{"formula": "TaNbN", "sg": "P31m", "xc": "PET-OMAD-S (machine-learned potential)", "volume [Å³/atom]": 13.2}
{"formula": "Pb3ZrTi2O9", "sg": "P4mm", "xc": "LAK", "volume [Å³/atom]": 14.0}
{"formula": "ordered MoSe1.5Te0.5", "sg": "P3m1", "case": "[0001] axis strained uniaxially by -1.5%", "xc": "PBE+D3(BJ)", "volume [Å³/atom]": 20.5}
{"formula": "ordered Sr0.5Ca0.5ZrO3", "sg": "P4/mmm", "xc": "MACE-MPA-0 (machine-learned potential)", "volume [Å³/atom]": 14.6}
{"formula": "Hf4C3N", "sg": "Cmmm", "xc": "PBEsol", "volume [Å³/atom]": 12.0}
{"formula": "cubic perovskite KNiF3", "xc": "PET-OMat-S (machine-learned potential)", "remark": "not the ground state", "volume [Å³/atom]": 13.5}
{"formula": "Fe3PtPdNi", "sg": "Amm2", "case": "[100] axis strained uniaxially by -1.6%", "xc": "SevenNet-0 (machine-learned potential)", "volume [Å³/atom]": 12.9}
{"formula": "ordered In0.5Al0.5As0.5Sb0.5", "sg": "Pmm2", "case": "+1.5% equibiaxial strain in (100)", "xc": "r2SCAN+D3(BJ)", "volume [Å³/atom]": 28.9}